First-principles data

amorphous InGaZnO4, Ga atom (bonded to 4 O; 4.00 Å from the defect) at an O vacancy (charge +2; the missing O was bonded to 3 In and 1 Zn; nearest metals Zn at 1.7 Å, In at 2.2 Å, In at 2.3 Å, Ga at 3.1 Å and Ga at 3.3 Å) by DFT (r2SCAN) (remark: such values missed their lab check; a learned potential made the glass; includes a lasting rearrangement of the glass) -> ⁷¹Ga quadrupolar coupling constant C_Q 22.6 MHz, EFG asymmetry parameter η 0.48